DFT results

- slab model of the tetragonal Hf0.5Zr0.5O2 (101) surface (P42/nmc, free-standing, 5 cation layers), (hkl) in the 3.6 × 3.6 × 5.2 Å cell setting, Hf/Zr ordered in alternate planes, in-plane ε_xx = ε_yy = -3%, no adsorbates: one-shot HSE06 on r2SCAN+rVV10 orbitals and geometries (remark: this method missed its lab check; the k-mesh can miss a band edge) ionisation energy (from the bulk band edge, polarization's positive face) 8.14 eV, ionisation energy (from the bulk band edge, polarization's negative face) 8.70 eV
- slab model of the orthorhombic Pca21 HfO2 (011) surface (free-standing, 6 cation layers), P ∥ c, 3 H2O(ads) per face and 1 H⁺ transferred (+ face → − face) per 37 Å² cell: one-shot HSE06 on r2SCAN+rVV10 orbitals and geometries (remark: this method missed its lab check; some molecules are loosely bound and turn easily; sensitive to the arrangement of H; the k-mesh can miss a band edge) ionisation energy (from the bulk band edge, polarization's positive face) 7.25 eV, ionisation energy (from the bulk band edge, polarization's negative face) 7.45 eV
- unsupported orthorhombic TiO2(100) film (α-PbO2 type, Pbcn, 4 cation layers), Miller indices referred to a 4.5 × 5.5 × 4.9 Å cell, clean surface: r2SCAN+rVV10 (remark: not checked against measurements; the k-mesh can miss a band edge) ionisation energy (mean of both faces) 8.12 eV, electron affinity (mean of both faces) 5.27 eV, computed band gap (counting any surface states) 2.85 eV
- slab model of the orthorhombic Pca21 ZrO2 (110) surface (free-standing, 5 cation layers), c as the polar axis, unpassivated: HSE06 on r2SCAN+rVV10 geometries (remark: this method missed its lab check; the k-mesh can miss a band edge) ionisation energy (from the bulk band edge, face with the higher vacuum level) 6.91 eV, ionisation energy (from the bulk band edge, face with the lower vacuum level) 6.78 eV